* barylite-1O (Be$_2$BaSi$_2$O$_7$): r2SCAN meta-GGA net magnetic moment μ 0.00 μ_B/atom
* CdGeO$_3$ perovskite [Pnma]: r2SCAN meta-GGA net magnetic moment μ 0.00 μ_B/atom
* RuMg$_2$Tb$_2$ [I4/mmm]: r2SCAN meta-GGA (remark: 4f moments left out) net magnetic moment μ 0.00 μ_B/atom
* OsCr$_2$V$_3$Si$_2$ [C2]: r2SCAN meta-GGA net magnetic moment μ 0.08 μ_B/atom
* HfMo2 [Fd-3m]: r2SCAN meta-GGA net magnetic moment μ 0.00 μ_B/atom
* BeLiRbCl$_4$ [Ama2]: DFT (PBE) net magnetic moment μ 0.00 μ_B/atom
* ZrCu$_2$Tl$_2$S$_4$ [P4$_2$/mcm]: r²SCAN+rVV10 net magnetic moment μ 0.00 μ_B/atom
* FeBrCl2 [C2/m]: r²SCAN+rVV10 net magnetic moment μ 0.00 μ_B/atom
* NbCoBr$_6$ [P1]: r²SCAN+U+rVV10 net magnetic moment μ 0.25 μ_B/atom
* Hf4NiIr3 [Amm2]: r2SCAN meta-GGA net magnetic moment μ 0.00 μ_B/atom
* Sc3AlO6 [R-3]: r2SCAN meta-GGA net magnetic moment μ 0.00 μ_B/atom
* Pt$_2$Cs [Fd$\bar{3}$m]: DFT (PBE) net magnetic moment μ 0.00 μ_B/atom
* GdMn3V4O12 [Im-3]: r²SCAN+U net magnetic moment μ 0.65 μ_B/atom
* Bi$_2$GeTeO$_8$ [P$\bar{1}$]: DFT (PBEsol) net magnetic moment μ 0.00 μ_B/atom
* MnCl$_3$ [Fddd]: r2SCAN meta-GGA net magnetic moment μ 0.00 μ_B/atom
* Fe$_2$Ca$_3$O$_5$ [C2]: r²SCAN+U (remark: the magnetic order is undecided) net magnetic moment μ 0.00 μ_B/atom
* Cu$_3$Ti$_2$Zr$_2$ [P6/mmm]: DFT (PBEsol) net magnetic moment μ 0.00 μ_B/atom
* Rh$_2$LiSi$_2$ [P4/mbm]: DFT (PBE) net magnetic moment μ 0.00 μ_B/atom
* WMnHgBr$_7$ [C2/m]: r²SCAN+U+rVV10 net magnetic moment μ 0.50 μ_B/atom
* Ni$_3$Zr$_3$Sb$_4$ [I$\bar{4}$3d]: DFT (PBE) net magnetic moment μ 0.00 μ_B/atom
* tri-α-PbO2-type Ta$_2$ZnO$_6$: r2SCAN meta-GGA net magnetic moment μ 0.00 μ_B/atom
* PtLi$_2$H$_6$ [Fm$\bar{3}$m]: DFT (PBEsol) net magnetic moment μ 0.00 μ_B/atom
* OsTiMgSi [F$\bar{4}$3m]: DFT (PBE) net magnetic moment μ 0.00 μ_B/atom
* Rb3Mn2As2Cl [Cmcm]: r²SCAN+rVV10 net magnetic moment μ 0.00 μ_B/atom